Simulation summary

compound; space group; system; functional; result
TiVSe₂ (titanium vanadium selenide); #164; -; DFT-r2SCAN; bulk modulus 83 GPa
KAlSi; P4/nmm; -; DFT-r2SCAN; volume 24.9 Å³ per atom
Sc-Mg-Rh-Cd compound Sc₅Mg₃Rh₂Cd₂; #216; temperature: 1200; PET-MAD, by classical dynamics at 300 K; linear thermal expansion at 300 K in dynamics under a universal potential 14.0 10⁻⁶/K
LaOF; P4/nmm; -; DFT-HSE06; calculated band gap 6.11 eV